We ran r2SCAN meta-GGA on CuPd in P3m1, #156 and found that its mass density is 10.55 g/cm³, its mean NN distance is 2.555 Å, its unit-cell parameter a is 2.691 Å, its unit-cell parameter c is 8.533 Å and its Cu-site bond length averaged over the 12 nearest neighbours is 2.623 Å. When Al5Ni4Ti in P4/mmm, #123 is calculated with r2SCAN meta-GGA, the mass density is 5.509 g/cm³, the mean NN distance is 2.512 Å, the unit-cell parameter a is 2.860 Å, the unit-cell parameter c is 15.39 Å and the Ti-site bond length averaged over the 8 nearest neighbours is 2.821 Å. When AlCuSe2 in P4_2/m, #84 is calculated with r2SCAN meta-GGA, the mass density is 3.908 g/cm³, the mean NN distance is 2.306 Å, the unit-cell parameter a is 5.857 Å, the unit-cell parameter c is 6.155 Å and the Cu-site bond length averaged over the 2 nearest neighbours is 2.268 Å. In experiments on AlCuSe2 (chalcopyrite, I-42d), the density is 4.69 g/cm³ (298 K). When AlN5Sc3Y in I4mm, #107 is calculated with HSE06 hybrid DFT, the mass density is 4.614 g/cm³, the mean NN distance is 2.121 Å, the unit-cell parameter a is 3.223 Å, the unit-cell parameter c is 22.23 Å and the Y-site bond length averaged over the 6 nearest neighbours is 2.326 Å.